First-principles data

cubic V3Si, -3% uniaxial strain along [110], other dimensions held | GGA-PBEsol | lowest optical phonon at the zone centre (negative if imaginary): 138.6 cm⁻¹
ordered LuTe0.5S0.5 (R3m, no. 160) | BEEF-vdW | density of states within about 0.2 eV of the Fermi level: 0.184 states/eV per atom | mean Fermi velocity: 3.304 10⁵ m/s
PtGe2 (Fm-3m, no. 225) | r2SCAN+SOC | calculated band gap: 0.00 eV [experiment: PtGe2 (Pnnm): band gap 0 eV (metallic, no gap)]
Ru3Zr2Si (P-3m1, no. 164) | HSE | calculated band gap: 0.59 eV
Ga3InAs2Sb2 (Pmm2) | DFT-LDA | lowest optical phonon at the zone centre (negative if imaginary): 41.41 cm⁻¹
In3AlSb2As2 (C2), at 0.5 GPa | GGA-PBEsol (remark: without LO-TO splitting) | highest zone-center phonon frequency: 335 cm⁻¹
Al3PAsSb (Cm), +4.5% shear strain between [010] and [001] | HSE (remark: without LO-TO splitting) | highest zone-center phonon frequency: 424 cm⁻¹
BaMgSnSe4 (P4/nbm, no. 125) | GGA-PBEsol (remark: without LO-TO splitting) | highest zone-center phonon frequency: 314 cm⁻¹